First-principles data

NbRhSr2O6 [P2_1/m, monoclinic] / HSE06 / calculated direct gap E_g^dir 2.30 eV
CsCuF4 [I4/mcm] / r²SCAN+rVV10 / atomic volume 18.6 A^3/atom